{"formula": "H at the Σ9 (114)[1-10] symmetric tilt grain boundary in fcc Cu", "case": "interstitial, 0.92 solute atoms per nm²", "xc": "DFT-r2SCAN", "remark": "a lower structure may exist", "min. H-Cu interatomic distance, d_min [Å]": 1.83, "Bader charge of the H solute [e]": -0.29, "change in grain boundary normal expansion with respect to the clean boundary [Å]": 0.02}